PS3Sn, isolated sheet; SCAN; electron affinity χ: 4.00 eV
As2O3, sheet; r²SCAN+rVV10; electron affinity χ: 2.08 eV
monoclinic lutetium niobate (001) (space group C2/m), d_slab = 6.7 Å; PBEsol; electron affinity χ: 3.53 eV
rhombohedral uranyl fluoride (space group R-3m), isolated sheet, 2-layer slab; r2SCAN; electron affinity χ: 6.40 eV
tetragonal AlGe2LaTi (100) (space group I-4m2), d_slab = 4.1 Å; r2SCAN; electron affinity χ: 4.18 eV
CsAsH (space group C2/m), (010) surface, 5.6 Å film; LDA; electron affinity χ: 1.22 eV
cesium borohydride, (001)-oriented film, film thickness ~14 Å, plane indexed on the ordered lattice, Cl replacing the outermost H atoms; PBEsol; electron affinity χ: 3.00 eV
rhombohedral InSe2Y (11-20) (space group R3m), d_slab = 6.1 Å; PBEsol; electron affinity χ: 3.32 eV
cubic AsIrTe (001) (space group P2_13), d_slab = 9.2 Å; HISS; electron affinity χ: 4.50 eV
rhombohedral Br2Li4NNa (11-20) (space group R-3m), d_slab = 9.5 Å; PBEsol; electron affinity χ: 2.23 eV
orthorhombic AsBiS3 (010) (space group Pnma), d_slab = 7.5 Å; HISS; electron affinity χ: 3.88 eV
scheelite-type BiF4Li (101), d_slab = 14.3 Å; HSE03; electron affinity χ: 1.55 eV